Simulation summary

[HSE06 hybrid DFT] (010) K2PbSeTe surface in P2_1/m, 13.5 Å thick: calculated energy gap = 1.83 eV
[HSE12] CrAsTe in Pca21, (100) surface, 9.4 Å film: calculated energy gap = 0.68 eV